Computed values

compound	case	theory	remark	result
bare Al(111) surface	surface Al atom (bonded to H and 7 Al; 0.1 Å below the adsorbate-free surface's top heavy atom) beside the adsorbed product of the step Et* → CH2=CH2* + H* (earlier: Et is adsorbed alone), adsorbed at a surface density of 0.91 × 10¹⁴ per cm²	r²SCAN on r²SCAN+rVV10 geometries	the product may have lower forms	Bader charge of Al (ground state) 0.32 e; Bader charge of Al (with the core hole, counting its charge) -1.09 e
[Sr(C6H4O2)(OH)(H2O)6]- in aqueous media	distorted capped square antiprismatic, singlet, ligand bound by 2 phenolic O; ligand, in any protonation state: catecholate	B3LYP-D4/C-PCM with no outer waters	-	highest harmonic wavenumber 3845 cm-1
interstitial O near the interface of orthorhombic Hf0.5Zr0.5O2(100) on amorphous SiO2	5.6 Å into the orthorhombic Hf0.5Zr0.5O2 from interface 2, bonded to 2 Hf + 1 O at charge 0, bonded to 2 Hf + 1 Zr at charge -2	DFT-HSE06	one site in one model; this method missed its lab check	transition level above valence band of orthorhombic Hf0.5Zr0.5O2 (0/-2) 2.32 eV; transition level below conduction band of orthorhombic Hf0.5Zr0.5O2 (0/-2) 3.25 eV; transition level above valence band of amorphous SiO2 (0/-2) 2.69 eV; transition level below conduction band of amorphous SiO2 (0/-2) 4.78 eV
4H-SiC	complex formed by a substitutional vanadium impurity at the silicon site and interstitial hydrogen, 4H polytype, charge 0, spin 1, on the quasi-cubic site of Si, about Cs symmetry, nucleus: Si with 4 C at 1.85 to 1.93 Å, 2.76 Å from the atom with the most spin	DFT-HSE06	-	net spin on the atom (in its Voronoi cell) 0.015 electrons; net s spin on the atom (in its PAW sphere) 0.004 electrons; net p spin on the atom (in its PAW sphere) 0.001 electrons; net d spin on the atom (in its PAW sphere) 0.005 electrons
F-for-O substitution in amorphous In-Ga oxide with 1 In to every 2 Ga	O site originally coordinated by two Ga at 1.84 and 1.88 Å and one In at 2.17 Å	HISS	a learned potential made the glass; not checked against measurements; one site in one model	Fermi level, counted upwards from the conduction band minimum, at which the ion takes two electrons and parts into a neutral O vacancy and a distant ion (charge +1) 0.15 eV
hydroxylated monoclinic HfO2(-111), with 2.3 terminal OH and 2.3 bridging OH per nm²	band of the bend of OH bonded to two Hf (the 4th highest in wavenumber of 4 such; one mode per cell) at the reacting site after the step O-H* + SiCl4 → O-SiCl3* + HCl, 1.3 nm² cell	rev-vdW-DF2	not checked against measurements; the product may have lower forms	infrared intensity (per cell, field normal to the surface) 5.5 km/mol
CH3CH(CH3)OH(ads) on Cl-precovered Ir(111) with an Cl areal density of 7.8 × 10^14 cm⁻²	1.03 nm² surface supercell	RPBE//rev-vdW-DF2	the same calculation in rev-vdW-DF2 missed its lab check on clean surfaces; the layer rearranges into a higher form than its reference, and a lower one may exist; the search may have missed a lower arrangement of the layer	adsorption energy (negative if bound) 0.80 eV; change in adsorption energy from the clean surface (positive if weaker) 0.77 eV
Cl diffusion along the bcc W Σ3[1-10](112) STGB	-	RPBE	the same calculation in r2SCAN missed its lab check	energy of the substitutional Cl above the most stable state of Cl there 0.00 eV; energy of the pair of substitutional Cl and a vacancy on W sites above the most stable state of Cl there 1.35 eV
AlN	(Hf_Al + Zr_Al) complex, charge 0, spin 1, about Cs symmetry, nucleus: Al with 4 N at 1.82 to 1.90 Å, 3.22 Å from the atom with the most spin, mean of 2 alike	DFT-HSE06	the ground state is unsure; the isotropic part lacks core polarization	principal ²⁷Al hyperfine value (smallest in size) 13.4 MHz; principal ²⁷Al hyperfine value (middle in size) 14.4 MHz; principal ²⁷Al hyperfine value (largest in size) 16.9 MHz
cubic Y2O3	F_O, overall spin moment 0 μB when the defect charge is +1, 1 μB when it is 0	DD-r²SCAN	from an extrapolated curve; such barriers missed their lab check, and real ones can be far lower	classical capture barrier from the configuration-coordinate curves (electron capture at charge +1) 0.02 eV; Marcus capture barrier (electron capture at charge +1) 0.02 eV
gaseous WO2(OH)(OtBu)	name: (tert-butoxo)(hydroxo)dioxotungsten	G0W0@ωB97X-D3(BJ)//ωB97X-D3(BJ)	not checked against measurements	binding energy of occupied level 7 (counted from the highest, with levels of like energy grouped) 13.1 eV; binding energy of occupied level 8 (counted from the highest, with levels of like energy grouped) 13.5 eV; binding energy of occupied level 9 (counted from the highest, with levels of like energy grouped) 13.7 eV; binding energy of occupied level 10 (counted from the highest, with levels of like energy grouped) 14.0 eV; binding energy of occupied level 11 (counted from the highest, with levels of like energy grouped) 14.1 eV; binding energy of occupied level 12 (counted from the highest, with levels of like energy grouped) 14.6 eV
SiO2 (amorphous, dried, strained and exposed Si, free OH: 1.4/nm²)	C atom (bonded to 3 H and C; one of 4 alike) of intact adsorbed Zr(NEtMe)4, adsorbed at a surface density of 0.69 × 10¹⁴ per cm²	r²SCAN ΔSCF on r²SCAN+rVV10 geometries	not checked against measurements; one small patch, and a learned potential made the glass; the surface is metastable, as it has a lower form; at best metastable, as a reacted form is lower	core-level C 1s binding-energy shift (relative to C bonded to 3 H and C in gaseous Zr(NEtMe)4) 0.08 eV; initial-state part of the C 1s shift (relative to C bonded to 3 H and C in gaseous Zr(NEtMe)4) 0.77 eV; final-state (screening) part of the C 1s shift (relative to C bonded to 3 H and C in gaseous Zr(NEtMe)4) -0.69 eV
beta-Ga2O3	(Be_Ga + Be_Ga) complex, charge -1, spin 1/2, on the Ga site with 4 O at a mean 1.84 Å and the Ga site with 4 O at a mean 1.84 Å, about Cs symmetry, nucleus: Ga with 6 O at 1.92 to 2.12 Å, 2.12 Å from the atom with the most spin	DFT-HSE06	the isotropic part lacks core polarization	principal ⁶⁹Ga hyperfine value (smallest in size) -44.8 MHz; principal ⁶⁹Ga hyperfine value (middle in size) -45.5 MHz; principal ⁶⁹Ga hyperfine value (largest in size) -48.1 MHz
bare, unpassivated (100) MgO	surface Mg atom (bonded to H and 5 O; level with the adsorbate-free surface's top heavy atom; one of 2 alike) beside intact adsorbed SiH3(NMe2), adsorbed at a surface density of 0.71 × 10¹⁴ per cm²	HSE06 ΔSCF on r²SCAN+rVV10 geometries	its lab check passed, but had no case like this; its calibration, in a metal, may not carry over	core-level Mg 2p3/2 binding energy (from the vacuum level of the adsorbate-free surface, calibrated to one measured line) 53.72 eV
SiH3SiH2 adsorbed on Si-terminated CoSi2(111) precovered with 1.8 PF3 per nm²	1.12 nm² cell	r²SCAN+rVV10//rev-vdW-DF2	the same calculation in rev-vdW-DF2 missed its lab check on clean surfaces; an adsorbed state may be short-lived	formation energy (against SiH4(g) and H2(g)) -1.09 eV
AlH(CH3)2 + GeH4 → AlH2(CH3) + GeH3CH3 (gas-phase ligand exchange)	-	CCSD(T)//ωB97X-D3(BJ)	not checked against measurements; its basis overbinds saddles with such heavy atoms, so the barrier is probably too low	activation enthalpy at 298 K (from separated reactants, singlet path) 114.5 kJ/mol